crystal; space group; system; method; remark; result
B1 indium monoarsenide; -; -; MS1; -; density of states within about 0.4 eV of the Fermi energy 0.546 states/eV per atom
MgO3Sn2; Pmmn, no. 59; ultrathin sheet, 1 layer; HSE06+D3; -; computed direct gap Eg,dir 3.493 eV
Ta10W(100) slab; C2/m, no. 12; 11.7 Å film; GGA-PBEsol; -; density of states within about 0.2 eV of the Fermi energy 1.107 states/eV per atom
chalcopyrite ZnGeSb2; I-42d; -; r2SCANh; -; average volume per atom 28.2 Å^3/atom
C4Ge2SiSn; I-4, no. 82; -; HSE; -; "strong optical absorption onset E_onset at 10 μm⁻¹ 4.758 eV; power reflection coefficient at 589 nm 20.98 %; RI at 589 nm 2.690; extinction coefficient k at 589 nm 0.000; RI at 193 nm 4.043; extinction coefficient k at 193 nm 1.574"
AgBeO4V; I-4, no. 82; -; DSH; -; "computed largest spacing between adjacent energy levels near the Fermi level 5.303 eV; computed energy of the lowest unoccupied state relative to the highest occupied state 5.303 eV"
MgNi2P2; I4/mmm, no. 139; Mn_Ni, 1 in 10; SCAN+rVV10; -; density of states within about 0.4 eV of the Fermi energy 0.428 states/eV per atom
Zr8Ga4CN3; P-3m1; neutral N vacancy (site 1 of 2), 48-atom cell; GGA-PBEsol; -; density of states within about 0.4 eV of the Fermi energy 0.422 states/eV per atom
AuGa3Sc2(11-20) slab; P3m1, no. 156; 4.3 Å film; GGA-PBEsol; -; surface energy 1.46 J/m²
In4MgSe8Sn; R3m, no. 160; Mg_In (q = 0) (4-fold site), 28-atom cell, from the pure elements; optB86b-vdW; doubtful: it includes the strain energy of another functional's geometry; ΔEf -1.68 eV
Ca3AsP2; P-62m; neutral Ca-on-As antisite, 36-atom cell; HSE; -; "computed largest spacing between adjacent energy levels near the Fermi level 0.475 eV; computed energy of the lowest unoccupied state relative to the highest occupied state 0.000 eV"
Au2BrI; -; Cl substituting for I in a sheet, 1 in 9; HSE; -; "computed largest spacing between adjacent energy levels near the Fermi level 2.987 eV; computed energy of the lowest unoccupied state relative to the highest occupied state 2.987 eV"
AlCaMgPt2(100) slab; I-4m2, no. 119; 12.3 Å film; HSE; -; computed band gap 0.00 eV
Al2BaO9SnSr2; P-3m1, no. 164; -; r²SCAN; -; computed band gap 0.00 eV
Ba6In4O10SeTe; I4/mmm, no. 139; -; r²SCAN; -; conduction-band effective mass 0.21 mₑ
AlCuPt2; P4/mmm, no. 123; -; GAM; -; density of states within about 0.4 eV of the Fermi energy 0.230 states/eV per atom
Ga2Ge2La(11-20) slab; P-3m1, no. 164; 8.8 Å film; LDA; -; work function φ 3.82 eV
GeOSr3; Imma, no. 74; As_Ge, 1 in 8; SevenNet-l3i5 (machine-learned potential); -; energy of substitution -1.15 eV
AuMg3Zn2; P4/mmm, no. 123; -; PET-OMat-S (machine-learned potential); -; frequency of the lowest Γ-point optical mode (negative values denote imaginary frequencies) 67.56 cm-1
O2Sn2TiV5; Amm2, no. 38; -; optPBE-vdW; doubtful: it includes the strain energy of another functional's geometry; heat of formation -0.83 eV atom⁻¹
Al2GaInO6; R3m, no. 160; Pb_In, 1 in 4; r2SCAN+rVV10; -; energy of substitution 3.50 eV
ilmenite-type magnesium metagermanate; -; Cu_Mg, 1 in 8; r²SCAN; -; "total spin moment ms of the cell 1 μB; maximum site-projected spin moment 0.683 μB"
As2SSe2; R-3m; -; HSEsol; -; computed direct gap Eg,dir 0.900 eV
Pd2Si2Zr; I4/mmm, no. 139; V_Si (q = 0), 25-atom cell; HISS; -; density of states within about 0.4 eV of the Fermi energy 0.380 states/eV per atom
RuTa5(110) slab; P4/mmm, no. 123; 6.8 Å film; MS-PBEl; -; computed band gap 0.00 eV
Ba2Ga3In5; C222, no. 21; Zn_In (site 2 of 4), 1 in 15; HSE; -; density of states within about 0.4 eV of the Fermi energy 0.242 states/eV per atom
KRhTe2(10-10) slab; P-3m1, no. 164; 14.1 Å film; HSE; -; computed band gap 0.80 eV
Cd3Hg3S2Te4; Pm, no. 6; V_Te (q = 0) (site 2 of 4), 24-atom cell, from the pure elements; LDA; doubtful: it includes the strain energy of another functional's geometry; ΔEf 2.03 eV
Ag4Au; -; slab model of the (10-11) surface, about 10 Å thick ({733} on the underlying cubic axes), with In for the outermost Ag; OFR2; -; work function φ 4.27 eV
Ag2MnS4Si; I-42m, no. 121; -; WC; -; net spin moment 0.62 μB/atom
Ti2MoPd; Fm-3m; (110) surface, 4.4 Å film; r²SCAN; -; surface energy 2.18 J/m²
LaN2OTa(010) slab; P2_1/m, no. 11; 3.9 Å film; MACE-MPA-0 (machine-learned potential); -; surface energy 0.85 J/m²